Simulation summary

an O vacancy with added 2 H near the interface of amorphous HfO2 on amorphous InGaZnO4, 2.0 Å into the amorphous InGaZnO4 from interface 2 | r²SCAN (remark: one site in one model; one charge is only metastable; the glass itself may hold the carrier; the passivant doesn't stay bonded at the defect; the same calculation in HSE06 missed its lab check) | thermodynamic charge-state transition energy (+4/+2) measured from the valence band top of amorphous InGaZnO$_{4}$ 1.73 eV
a-Ga-Zn-O (cation ratio Ga:Zn = 1:2), O atom (bonded to 1 Ga and 2 Zn; 3.44 Å from the defect) at interstitial H (charge -1; as H on metal; nearest metals Ga at 1.6 Å, Zn at 2.9 Å, Zn at 3.1 Å, Ga at 3.2 Å and Zn at 3.4 Å) | HSE06 on r²SCAN geometries (remark: such values missed their lab check; a learned potential made the glass; usually not the lowest form at this charge) | C_Q(¹⁷O) 4.89 MHz
Mg/Zr co-substituted wurtzite-type AlN with cation fractions x_Mg = 25% and x_Zr = 25% and the dopants fully segregated to every second cation plane normal to [0001], stress: 0, cell: Al$_{24}$Mg$_{12}$Zr$_{12}$N$_{48}$, polarization reversal path: lowest found without constraints, formula units switched: 48 | HSE06 on r²SCAN+rVV10 geometries | calculated band-gap energy (at the transition state) 3.04 eV
the gas-phase dissociative ionization e⁻ + TaO(OH)(OtBu)2 → Ta(OH)(OtBu)2⁺ + O + 2 e⁻ | B2GP-PLYP-D3(BJ)//ωB97X-D3(BJ) (remark: not checked against measurements) | thermodynamic threshold (T = 0 K) 13.60 eV
vitreous HfSiO$_{4}$, reaction Si-O + NH3 → Si-NH2 + H-O of one molecule with one Si-O bond, product state for one 1.6 Å Si–O bond chosen for a low-energy transition state, attacked Si bonded to 4 O, leaving O bonded to 2 Si with a bond angle of 130° | r²SCAN+rVV10 (remark: a learned potential made the glass; the attacked bond doesn't fully break) | distance of the departing oxygen atom from the attacked silicon atom 1.86 Å | d(Si–N) between the attacked atom and the N from the molecule 1.71 Å | separation of the migrating hydrogen from the molecule-derived nitrogen 2.77 Å | O···H distance (leaving atom to transferred atom) 1.00 Å
hydroxylated wurtzite ZnO(10$\bar{1}$0), with 3.0 terminal OH, 3.0 bridging OH and 3.0 H$_{2}$O per nm² of surface, Al atom (in C2H6Al; bonded to 2 C, and to 2 O of the surface) of the adsorbed product of the step O-H* + AlMe3 → O-AlMe2* + CH4, adsorbate coverage of 0.75 per nm² | r²SCAN ΔSCF on r²SCAN+rVV10 geometries (remark: its lab check passed, but had no case like this; its calibration, in a metal, may not carry over; the product may have lower forms) | E$_{B}$(Al 2p3/2) (adsorbate-free surface E$_{vac}$ = 0, calibrated to one experimental line) 77.62 eV
amorphous In-Ga-Zn oxide (In:Ga:Zn = 1:3:2), Ga atom (bonded to 4 O; 2.66 Å from the defect) at interstitial H (charge -1; as H on metal; nearest metals Ga at 1.6 Å, Zn at 2.3 Å, Zn at 2.4 Å, Ga at 2.7 Å and Zn at 3.1 Å) | LAK on r²SCAN geometries (remark: such values missed their lab check; a learned potential made the glass; usually not the lowest form at this charge) | nuclear quadrupole coupling constant C_Q of ⁷¹Ga 17.8 MHz
the reaction Rh(hfac)(CO)2* → Rh(CF3C(O)CC(CF3)O)(CO)2* + H* on Rh(111) precovered with 7.6 O per nm², 1.57 nm² cell, hfac: hexafluoroacetylacetonate | rev-vdW-DF2 (remark: this method missed its lab check on clean surfaces' barriers; the layer has a lower arrangement that the search missed; the barrier may be too high, as the path starts above the reactants' lowest state; the surface itself rearranges; the layer rearranges into a higher form than its reference, and a lower one may exist; the search may have missed a lower arrangement of the layer) | transition-state energy relative to the gas-phase reactant 0.61 eV | ΔE$_{TS}$ relative to the clean surface (gas-phase reference for both) 2.62 eV
amorphous Ga-Zn oxide (Ga:Zn = 2:1), O atom (bonded to 3 Ga; 2.59 Å from the defect) at an O vacancy holding one H (charge +1; as H on metal; the missing O was bonded to 2 Ga and 1 Zn; nearest metals Zn at 1.9 Å, Ga at 2.0 Å, Ga at 2.5 Å, Ga at 3.1 Å and Ga at 3.2 Å) | HSE06 on r²SCAN geometries (remark: such values missed their lab check; a learned potential made the glass) | C_Q(¹⁷O) 5.91 MHz
N_S-doped HfS$_{2}$ (P-3m1) at 2.08% site fraction, 6.2×10²⁰ N/cm³, bulk layered material, ordered neutral dopants, lattice constants fixed at pristine r2SCAN+rVV10 values, SOC neglected | LAK on r²SCAN+rVV10 geometries (remark: the same calculation in HSE06 missed its lab check) | optical mass for E ∥ c in the rigid-band model of the undoped crystal at matched hole density 0.402 mₑ | optical effective mass in the plane normal to c of the pure host with the Fermi level rigidly shifted to give the same hole density 1.92 mₑ
hydroxylated monoclinic HfO2(001), with 7.6 bridging OH per nm², reaction O-H* + Ta(NtBu)(NEt2)3 → O-Ta(NtBu)(NEt2)2* + HNEt2 (first ligand exchange), 1.06 nm² cell | HSE06-D3(BJ)//r²SCAN+rVV10 (remark: r2SCAN+rVV10 missed its lab check on barriers; a lower path may exist; the path ends above the lowest product, and the step's own rise may be far lower) | E$_{a}$,overall incl. desorption (largest energy increase from any state to a later one) 0.96 eV
O-site N near the a-Al$_{2}$O$_{3}$/a-In$_{3}$GaZn$_{2}$O$_{8}$ interface, within non-crystalline In$_{3}$GaZn$_{2}$O$_{8}$, 2.4 Å from interface no. 1 | r²SCAN (remark: one site in one model; a metastable level in HSE06; the glass itself may hold the carrier; includes a wider rearrangement of the stack; the same calculation in HSE06 missed its lab check) | thermodynamic charge-state transition energy (+4/+3) measured from the valence band top of amorphous In$_{3}$GaZn$_{2}$O$_{8}$ 0.86 eV | thermodynamic charge-state transition energy (+3/+2) measured from the valence band top of amorphous In$_{3}$GaZn$_{2}$O$_{8}$ 1.07 eV | thermodynamic charge-state transition energy (+1/0) measured from the valence band top of amorphous In$_{3}$GaZn$_{2}$O$_{8}$ 0.38 eV
Ni$_{2}$Si (Pnma), Sc at the Si position (Sc$_\text{Si}$), rich limits from the elemental reference phases or the onset of spontaneous vacancy formation, neglecting secondary compound phases | r²SCAN (remark: not checked against measurements) | defect formation energy of dissolved Sc, Ni-rich chemical potentials, bulk Sc reference -0.93 eV | defect formation energy of dissolved Sc, Si-rich chemical potentials, bulk Sc reference 0.65 eV
clean monoclinic ZrO$_{2}$($\bar{1}$11) surface, C atom (bonded to 3 H and N; one of 6 alike) of intact adsorbed SiH(NMe2)3, adsorbate coverage of 0.75 per nm² | PBEsol ΔSCF on r²SCAN+rVV10 geometries (remark: not checked against measurements) | C 1s CLS (ref.: C bonded to 3 H and N in SiH(NMe2)3 gas) -0.59 eV
Q³ α-cristobalite SiO$_{2}$(101) surface (4.9 SiOH nm⁻²), band of the O-H stretch of hydrogen-bonded OH bonded to Si (one mode per cell) at the reacting site before the step O-MoCl4* + H2O → O-MoCl3(OH)* + HCl (earlier: MoCl5 binds at O-H and loses Cl as HCl), A$_{cell}$ = 1.6 nm² | PBEsol | average length of the stretching bonds 0.985 Å
otherwise bare Si(001)-(2×1), reaction F* + H* → HF(g) (recombinative desorption) at facing atoms of two dimer rows (Si-F and Si-H), lateral cell area of 2.36 nm² | r²SCAN+rVV10 | d(F–H) at the TS (bond formed) 1.16 Å | TS bond length of the Si–H bond that is cleaved 2.00 Å | TS bond length of the Si–F bond that is cleaved 1.97 Å | lower bound on the imaginary vibrational wavenumber of the transition state 1029 cm-1
a-In-Zn-O (cation ratio In:Zn = 1:5), Zn atom (bonded to 5 O; 3.83 Å from the defect) at an O vacancy (charge +2; the missing O was bonded to 4 Zn; nearest metals Zn at 2.1 Å, Zn at 2.4 Å, Zn at 2.5 Å, Zn at 3.1 Å and Zn at 3.2 Å) | r²SCAN (remark: not checked against measurements; a learned potential made the glass; includes a lasting rearrangement of the glass; without the cell's charged background, about 0.2 eV higher per unit of positive charge; with the core hole its sign may differ) | initial-state Zn 1s core-level binding energy shift relative to the Zn average in the defect-free film -0.15 eV | Zn 1s BE shift (initial state only, same atom, defective minus pristine) -0.03 eV
α-quartz GeO$_{2}$, germanium–oxygen divacancy (Vac$_\text{Ge}$–Vac$_\text{O}$), charge +1, spin 1/2, about C1 symmetry, nucleus: Ge with 4 O at 1.74 to 1.77 Å, 1.77 Å from the atom with the most spin | r²SCAN on HSE06 geometries | ⁷³Ge quadrupolar coupling constant 9.31 MHz | local spin population from Voronoi analysis -0.008 electrons
clean GaAs(001) β2(2×4), reaction Sb(CH3)3(g) → Sb(CH3)2* + CH3* (dissociative adsorption) at the two atoms of one dimer (bare As and bare As), dimer of the uppermost layer, lateral cell area of 2.55 nm² | HSE06-D3(BJ)//r²SCAN+rVV10 (remark: r2SCAN+rVV10 missed its lab check on barriers; a higher saddle may lie on the way) | transition state energy with respect to the isolated reactants 1.81 eV | energy barrier of the reverse step 1.22 eV
sapphire (Al$_{2}$O$_{3}$), defect pair of Ga at the Al position and an O interstitial (Ga$_\text{Al}$–O$_\text{i}$), charge +1, spin 1/2, about C1 symmetry, nucleus: O with 3 Al at 1.87 to 2.01 Å and 1 Ga at 2.06 Å, 3.39 Å from the atom with the most spin | PBEsol on HSE06 geometries | ¹⁷O isotropic hyperfine coupling constant -9.38 MHz | anisotropic ¹⁷O hyperfine coupling constant b (A∥ = a + 2b) -7.08 MHz | nuclear quadrupole coupling constant of ¹⁷O 2.42 MHz | local spin population from Voronoi analysis 0.043 electrons
MgAl$_{2}$O$_{4}$ spinel (Fd$\bar{3}$m), Zn at the Mg position (Zn$_\text{Mg}$) | r²SCAN | Bader charge of the Zn atom in charge state 0 1.33 e
gaseous ICl, name: iodine monochloride | binary-encounter-Bethe (BEB) theory on Hartree-Fock orbitals with an ωB97M-V threshold (remark: this method missed its lab check) | maximum total ionisation cross section by electron impact 8.41 Å²
monoclinic (P21/c) Hf0.75Zr0.25O2 with Ba on 6.25% of the cation sites and compensating vacancies on 3.12% of the O sites, stress-free, one quasi-random Hf23Zr7Ba2O62 cell | LDA (remark: not checked against measurements) | ⟨ε$_{∞}$⟩ 5.03
gaseous InMe(Me-amd), name: (N,N'-dimethylacetamidinato)(methyl)indium | binary-encounter-Bethe (BEB) theory on G0W0 levels//ωB97X-D3(BJ) (remark: not checked against measurements) | electron-impact TICS at 8 eV 0.301 Å² | electron-impact TICS at 10 eV 1.17 Å² | electron-impact TICS at 12 eV 2.32 Å² | electron-impact TICS at 15 eV 4.74 Å² | electron-impact TICS at 20 eV 9.82 Å² | electron-impact TICS at 30 eV 17.1 Å²